PW6B95-D3(BJ)//ωB97X-D3(BJ) run on the reactant complex of the gas-phase protolysis MnCp2 + CH3CH2OH → Mn(CH3CH2O)Cp + CpH, sextet (remark: not checked against measurements; a ground state's spin is unsure) finished: enthalpy at 298 K relative to the separated reactants = -31.6 kJ/mol
r2SCAN-D4//ωB97X-D3(BJ) run on the reactant complex of the gas-phase ligand exchange Hf(N(CH3)2)4 + Al(CH3)2Cl → Hf(N(CH3)2)3Cl + Al(N(CH3)2)(CH3)2, singlet (remark: not checked against measurements) finished: enthalpy at 298 K relative to the separated reactants = -127.7 kJ/mol
ωB97M-V//ωB97X-D3(BJ) run on the reactant complex of the gas-phase protolysis RuCl2(CO)3 + N2H4 → Ru(NH2NH)Cl(CO)3 + HCl, singlet (remark: not checked against measurements) finished: enthalpy at 298 K relative to the separated reactants = -181.5 kJ/mol
r2SCAN-D4//ωB97X-D3(BJ) run on the product complex of the gas-phase protolysis Sb(N(CH3)2)3 + HCOOH → Sb(N(CH3)2)2(HCOO) + HN(CH3)2, singlet (remark: not checked against measurements) finished: enthalpy at 298 K relative to the separated reactants = -86.1 kJ/mol
r2SCAN-D4//ωB97X-D3(BJ) run on product complex of the gas-phase protolysis Ta(N(CH3)2)5 + CH3CH(CH3)OH → Ta(CH3CH(CH3)O)(N(CH3)2)4 + HN(CH3)2, singlet (remark: not checked against measurements) finished: enthalpy at 298 K relative to the separated reactants = -112.4 kJ/mol
ωB97M-V//ωB97X-D3(BJ) run on intermediate of the gas-phase ligand exchange TaH3Cp2 + AlCl3 → TaH3CpCl + AlCpCl2, singlet, with both the old and the new bonds (remark: not checked against measurements) finished: enthalpy at 298 K relative to the separated reactants = 61.6 kJ/mol
PBE0-D3(BJ)//ωB97X-D3(BJ) run on the reactant complex of the gas-phase protolysis VCl4 + CH3OH → V(CH3O)Cl3 + HCl, doublet (remark: not checked against measurements) finished: enthalpy at 298 K relative to the separated reactants = -43.8 kJ/mol
ωB97M-V//ωB97X-D3(BJ) run on the reactant complex of the gas-phase protolysis Pt(CH3)Cp(OH)2 + H2O → PtCp(OH)3 + CH4, singlet (remark: not checked against measurements) finished: enthalpy at 298 K relative to the separated reactants = -47.4 kJ/mol
PBE0-D3(BJ)//ωB97X-D3(BJ) run on the product complex of the gas-phase ligand exchange Sc(N(CH3)2)3 + AlCl3 → Sc(N(CH3)2)2Cl + Al(N(CH3)2)Cl2, singlet (remark: not checked against measurements) finished: enthalpy at 298 K relative to the separated reactants = -349.9 kJ/mol
PBE0-D3(BJ)//ωB97X-D3(BJ) run on the reactant complex of the gas-phase protolysis TiCp(OH)2Cl + H2O → TiCp(OH)3 + HCl, singlet (remark: not checked against measurements) finished: enthalpy at 298 K relative to the separated reactants = -32.6 kJ/mol
ωB97M-V//ωB97X-D3(BJ) run on reactant adduct of the vapor-phase abstraction step RhH(CO)4 + O → Rh(CO)4 + OH, triplet (remark: not checked against measurements) finished: enthalpy at 298 K relative to the separated reactants = -45.6 kJ/mol
r2SCAN-D4//ωB97X-D3(BJ) run on intermediate in the gas-phase ligand-exchange reaction RuOF4 + Al(CH3)2Cl → RuOClF3 + Al(CH3)2F, singlet, with both the old and the new bonds (remark: not checked against measurements) finished: enthalpy at 298 K relative to the separated reactants = -120.8 kJ/mol